Q: What does r2SCAN give for N in bcc Mo (lattice diffusion) (remark: this method missed its lab check)?
A: The E(substitutional N) − E(most stable N state there) is 1.05 eV and the relative energy of interstitial N, referenced to the most stable N state there is 0.00 eV.